{"formula": "amorphous indium gallium oxide with an atomic In:Ga ratio of 1:2", "case": "Ga atom (with a share of the trapped electrons; neighbours O at 1.90, 1.94 and 2.16 Å; nearest metal Ga at 2.62 Å; 3.17 Å from the defect) at interstitial H (charge -1; as a hydroxyl; nearest metals Ga at 2.5 Å, In at 2.6 Å, Ga at 2.8 Å, In at 2.9 Å and Ga at 2.9 Å)", "xc": "r2SCAN ΔSCF", "remark": "not checked against measurements; a learned potential made the glass; metals trap two of the electrons, and in HSE06 such forms are almost never as stable as charge +1; includes a lasting rearrangement of the glass; without the cell's charged background, about 0.2 eV higher per unit of positive charge", "gallium 2p core-level binding energy minus its mean value in the film without defects [eV]": -0.43}
{"formula": "amorphous Ga2O3", "case": "Ga atom (neighbours O at 1.85, 1.87, 1.90 and 1.95 Å; nearest metal Ga at 2.85 Å; 2.15 Å from the defect) at an O vacancy (charge +2; the missing O was bonded to 3 Ga; nearest metals Ga at 2.1 Å, Ga at 2.1 Å, Ga at 2.2 Å, Ga at 3.1 Å and Ga at 3.1 Å)", "xc": "LAK ΔSCF on r2SCAN geometries", "remark": "not checked against measurements; a learned potential made the glass; without the cell's charged background, about 0.2 eV higher per unit of positive charge", "gallium 2p core-level binding energy minus its mean value in the film without defects [eV]": 0.73}
{"formula": "amorphous InGaZnO_x (In/Ga/Zn molar ratio 1/2/1)", "case": "Ga atom (neighbours O at 1.83, 1.84 and 1.84 Å; H at 1.60 Å; nearest metal Zn at 2.93 Å; 1.6 Å from the defect) at an O vacancy holding two H (charge 0; as two H on metals; the missing O was bonded to 2 Ga and 1 Zn; nearest metals Zn at 1.7 Å, Ga at 1.9 Å, Ga at 2.1 Å, Ga at 3.1 Å and Zn at 3.3 Å)", "xc": "LAK ΔSCF on r2SCAN geometries", "remark": "not checked against measurements; a learned potential made the glass", "gallium 2p core-level binding energy minus its mean value in the film without defects [eV]": 0.22}
{"formula": "amorphous Ga-Zn oxide (Ga:Zn = 2:1)", "case": "Ga atom (neighbours O at 1.81, 1.84, 1.84 and 1.89 Å; nearest metal Zn at 2.87 Å; 3.58 Å from the defect) at interstitial H (charge +1; as a hydroxyl; nearest metals Zn at 2.4 Å, Ga at 2.4 Å, Ga at 2.6 Å, Zn at 2.6 Å and Ga at 2.8 Å)", "xc": "LAK ΔSCF on r2SCAN geometries", "remark": "not checked against measurements; a learned potential made the glass; includes a lasting rearrangement of the glass; without the cell's charged background, about 0.2 eV higher per unit of positive charge", "gallium 2p core-level binding energy minus its mean value in the film without defects [eV]": 0.09}
{"formula": "amorphous gallium zinc oxide with an atomic Ga:Zn ratio of 5:1", "case": "Ga atom (with a share of the trapped electrons; neighbours O at 1.86, 1.87 and 1.94 Å; nearest metal Ga at 2.41 Å; 3.94 Å from the defect) at interstitial H (charge -1; as a hydroxyl; nearest metals Ga at 2.4 Å, Ga at 2.5 Å, Ga at 2.6 Å, Ga at 3.1 Å and Ga at 3.2 Å)", "xc": "r2SCAN ΔSCF", "remark": "not checked against measurements; a learned potential made the glass; metals trap two of the electrons; includes a lasting rearrangement of the glass; without the cell's charged background, about 0.2 eV higher per unit of positive charge", "gallium 2p core-level binding energy minus its mean value in the film without defects [eV]": -0.32}